- C6H6NNaO3S (P2_1/c), V(H), atomic position 4e: 0.14, 0.08, 0.8: r²SCAN+rVV10 with HSE06 band edges (remark: further charges may be stable) number of unpaired electrons per defect of charge 0 1, number of unpaired electrons per defect of charge -1 0.00
- SrGa2Ge2O8 (P2_1/c), V(Sr): r²SCAN with HSE06 band edges (remark: further charges may be stable) trap level E_t − E_v (-1/-2) 2.29 eV, trap depth E_c − E_t (-1/-2) 2.85 eV
- double perovskite Cs2NaErCl6, Mg(Er): r²SCAN+rVV10 with HSE06 band edges (remark: further charges may be stable) unpaired electron count excluding 4f shells at charge 0 1, unpaired electron count excluding 4f shells at charge -1 0.00
- ordered ZnSe0.75S0.25 (P-43m), Se(Zn): r²SCAN with HSE06 band edges (remark: further charges may be stable) number of unpaired electrons per defect of charge +2 0.00, number of unpaired electrons per defect of charge +1 1, number of unpaired electrons per defect of charge 0 0.00, number of unpaired electrons per defect of charge -2 0.00
- (NH4)2Mg3(SO4)3(OH)2·2H2O (Cmc2_1), V(O), 8b (0.12, 0.23, 0.65), μ_i set by the competing phases the host would decompose into: r²SCAN+rVV10 with HSE06 band edges (remark: further charges may be stable) formation energy ΔE_f with the Fermi level at the center of the bandgap 1.46 eV
- monoclinic zirconia, Ca(Zr)-Y(Zr) pair: PBE0 (remark: the host may rearrange around Ca_Zr–Y_Zr(0); the host may rearrange around Ca_Zr–Y_Zr(-1)) trap level E_t − E_v (0/-1) 1.27 eV
- FeAl6 (Cmcm), neutral V(Fe), Fe-rich growth conditions: DFT-r2SCAN E_f 2.3 eV
- scheelite-type LuVO4 (I41/a), interstitial V: r²SCAN with HSE06 band edges trap level E_t − E_v (+5/+4) 1.11 eV, trap depth E_c − E_t (+5/+4) 3.07 eV, trap level E_t − E_v (+4/+3) 1.41 eV, trap depth E_c − E_t (+4/+3) 2.76 eV, trap level E_t − E_v (+3/+2) 2.11 eV, trap depth E_c − E_t (+3/+2) 2.06 eV